* Sc6Se2S3 in C2/m, monoclinic, (001) surface, outermost layer 2 Se, subsurface 3 Sc and, on the other side, outermost layer 3 Sc, subsurface 3 S: r2SCAN γ_avg 1.20 J/m^2, average isotropic surface stress (positive = tensile) 1.1 N/m
* Sr3SbBO3 in P63/mmc, Li on Sr's site, site 4f at 1/3 2/3 0.61: r²SCAN with HSE06 band edges (remark: further charges may be stable) unpaired electron number in the q = 0 state 1, unpaired electron number in the q = -1 state 0.00